Calculated properties

- indium zinc oxide (amorphous, 5 In per 1 Zn), O atom (bonded to 4 In; 3.94 Å from the defect) at an O vacancy (charge +2; the missing O was bonded to 2 In and 2 Zn; nearest metals Zn at 2.3 Å, In at 2.4 Å, In at 2.4 Å, Zn at 2.7 Å and In at 3.8 Å): HSE06 on r2SCAN geometries (remark: such values missed their lab check; a learned potential made the glass) quadrupole coupling C_Q of ¹⁷O 2.63 MHz
- a-InGaZnO (In:Ga:Zn = 1:3:6), O atom (bonded to 2 Ga and 2 Zn; 3.52 Å from the defect) at an O vacancy holding two H (charge +2; as one H on metal and a hydroxyl; the missing O was bonded to 1 Ga and 3 Zn; nearest metals Ga at 1.6 Å, Zn at 2.1 Å, Zn at 2.1 Å, Zn at 2.6 Å and In at 3.4 Å): HSE06 on r2SCAN geometries (remark: such values missed their lab check; a learned potential made the glass) quadrupole coupling C_Q of ¹⁷O -2.47 MHz
- gallium zinc oxide (amorphous, 5 Ga per 1 Zn), O atom (bonded to 3 Ga; 2.32 Å from the defect) at an O vacancy (charge +2; the missing O was bonded to 4 Ga; nearest metals Ga at 2.0 Å, Ga at 2.1 Å, Ga at 2.3 Å, Ga at 2.4 Å and Ga at 3.6 Å): DFT-r2SCAN (remark: such values missed their lab check; a learned potential made the glass) quadrupole coupling C_Q of ¹⁷O 6.59 MHz, field-gradient asymmetry η 0.38
- a-InGaZnO (In:Ga:Zn = 3:2:1), O atom (bonded to 2 In and 1 Ga at 1.82 to 2.10 Å), defect-free, melt-quenched sample 8: DFT-r2SCAN (remark: such values missed their lab check; a learned potential made the glass) quadrupole coupling C_Q of ¹⁷O 4.15 MHz, field-gradient asymmetry η 0.71
- amorphous In-Ga-Zn oxide (In:Ga:Zn = 1:2:1), O atom (bonded to 1 In and 2 Ga; 3.32 Å from the defect) at interstitial H (charge -1; as a hydroxyl; nearest metals In at 2.6 Å, In at 2.6 Å, Ga at 2.7 Å, Ga at 2.8 Å and Ga at 3.0 Å): HSE06 on r2SCAN geometries (remark: such values missed their lab check; a learned potential made the glass; metals trap two of the electrons, and in HSE06 such forms are almost never as stable as charge +1; includes a lasting rearrangement of the glass) quadrupole coupling C_Q of ¹⁷O 5.24 MHz
- amorphous In-Ga-Zn oxide (In:Ga:Zn = 1:4:1), O atom (bonded to 1 In, 1 Ga and 1 Zn; to 1 In, 2 Ga and 1 Zn without the defect; 3.81 Å from the defect) at interstitial H (charge -1; as a hydroxyl; nearest metals Ga at 2.5 Å, Ga at 2.6 Å, In at 2.8 Å, Ga at 2.8 Å and Ga at 3.6 Å): DFT-r2SCAN (remark: such values missed their lab check; a learned potential made the glass; metals trap two of the electrons, and in HSE06 such forms are almost never as stable as charge +1; the sign means little, as η is near 1) quadrupole coupling C_Q of ¹⁷O -4.60 MHz, field-gradient asymmetry η 0.93
- a-InGaZnO (In:Ga:Zn = 4:1:1), O atom (bonded to 2 In, 1 Ga and 1 Zn at 1.89 to 2.36 Å), defect-free, melt-quenched sample 6: HSE06 on r2SCAN geometries (remark: such values missed their lab check; a learned potential made the glass) quadrupole coupling C_Q of ¹⁷O 2.64 MHz
- amorphous In-Ga-Zn oxide (In:Ga:Zn = 1:3:2), O atom (neighbours Ga at 1.85 Å (which has 4 O), Ga at 1.90 Å (4 O), Zn at 1.92 Å (4 O); 2.28 Å from the defect) at an O vacancy (charge 0; the missing O was bonded to 1 In, 1 Ga and 2 Zn; nearest metals In at 1.5 Å, Zn at 1.8 Å, Ga at 2.0 Å, Zn at 2.5 Å and Ga at 3.6 Å): HSE06 on r2SCAN geometries (remark: such values missed their lab check; a learned potential made the glass) quadrupole coupling C_Q of ¹⁷O 5.38 MHz, field-gradient asymmetry η 0.59
- gallium zinc oxide (amorphous, 2 Ga per 1 Zn), O atom (bonded to 3 Ga; 3.75 Å from the defect) at interstitial H (charge +1; as a hydroxyl; nearest metals Zn at 2.3 Å, Ga at 2.4 Å, Zn at 2.8 Å, Ga at 3.0 Å and Ga at 3.1 Å): LAK on r2SCAN geometries (remark: such values missed their lab check; a learned potential made the glass) quadrupole coupling C_Q of ¹⁷O 5.22 MHz
- amorphous In-Ga-Zn oxide (In:Ga:Zn = 1:1:2), O atom (bonded to 1 In, 1 Ga and 1 Zn at 1.82 to 2.02 Å), defect-free, quenched sample 7: HSE06 on r2SCAN geometries (remark: such values missed their lab check; a learned potential made the glass) quadrupole coupling C_Q of ¹⁷O 5.72 MHz
- indium zinc oxide (amorphous, 2 In per 1 Zn), O atom (bonded to 3 In and 1 Zn at 2.07 to 2.18 Å), defect-free, melt-quenched sample 3: DFT-r2SCAN (remark: such values missed their lab check; a learned potential made the glass) quadrupole coupling C_Q of ¹⁷O 2.83 MHz, field-gradient asymmetry η 0.87
- indium gallium oxide (amorphous, 1 In per 5 Ga), O atom (bonded to 1 In and 2 Ga at 1.81 to 2.10 Å), defect-free, melt-quenched sample 6: HSE06 on r2SCAN geometries (remark: such values missed their lab check; a learned potential made the glass) quadrupole coupling C_Q of ¹⁷O 5.21 MHz